{"compound": "Ca2Cu3Ge", "space_group": "P63/mmc", "method": "r2SCAN", "volume [Å³/atom]": 17}
{"compound": "Sc2CuSi3", "space_group": "Fmmm", "method": "r2SCAN", "volume [Å³/atom]": 16}
{"compound": "Sc5MgPt6", "space_group": "Immm", "method": "r2SCAN", "volume [Å³/atom]": 17}
{"compound": "HfTaFe", "space_group": "I4mm", "method": "r2SCAN", "volume [Å³/atom]": 17}
{"compound": "C12H11N5O6S", "space_group": "P-1", "method": "r²SCAN+rVV10", "volume [Å³/atom]": 10}
{"compound": "NpOCl2", "space_group": "Immm", "method": "r²SCAN+rVV10", "volume [Å³/atom]": 24}
{"compound": "Ac2NiSnO6", "space_group": "P21/c", "method": "r²SCAN+U", "volume [Å³/atom]": 14}
{"compound": "SmCr2Si2", "space_group": "I4/mmm", "method": "r2SCAN", "volume [Å³/atom]": 18}
{"compound": "Y6NiTe5", "space_group": "C2/m", "method": "r²SCAN+rVV10", "volume [Å³/atom]": 29}
{"compound": "TlAuZrTe3", "space_group": "P21/m", "method": "r²SCAN+rVV10", "volume [Å³/atom]": 29}
{"compound": "Na2CrCl2F2", "space_group": "P-1", "method": "r²SCAN+U", "volume [Å³/atom]": 18}
{"compound": "Sr2OTe", "space_group": "Cmcm", "method": "r²SCAN+rVV10", "volume [Å³/atom]": 28}
{"compound": "Rb2KBiBr6", "space_group": "P21/c", "method": "r²SCAN+rVV10", "volume [Å³/atom]": 37}
{"compound": "La2Rh4Ge3", "space_group": "Cmce", "method": "r2SCAN", "volume [Å³/atom]": 18}
{"compound": "Ag5Br6", "space_group": "C2/m", "method": "r²SCAN+rVV10", "volume [Å³/atom]": 25}
{"compound": "FeCo6", "space_group": "C2/m", "method": "r2SCAN", "volume [Å³/atom]": 11}
{"compound": "Fe3(O2)4(PO4)2", "space_group": "C2/m", "method": "r²SCAN+U", "volume [Å³/atom]": 12}
{"compound": "NiAuZn6", "space_group": "P4/mmm", "method": "r2SCAN", "volume [Å³/atom]": 14}
{"compound": "Sc3Pd2Al3", "space_group": "P-62m", "method": "r2SCAN", "volume [Å³/atom]": 18}
{"compound": "SrNpF6", "space_group": "Fm-3m", "method": "r2SCAN", "volume [Å³/atom]": 24}
{"compound": "Ti5Ga2Si2", "space_group": "Cmce", "method": "r2SCAN", "volume [Å³/atom]": 16}
{"compound": "CsNiUTe3", "space_group": "Cmcm", "method": "r²SCAN+rVV10", "volume [Å³/atom]": 34}
{"compound": "Y2AsO", "space_group": "Pmmn", "method": "r2SCAN", "volume [Å³/atom]": 21}
{"compound": "Nb2CoSi2", "space_group": "Immm", "method": "r2SCAN", "volume [Å³/atom]": 14}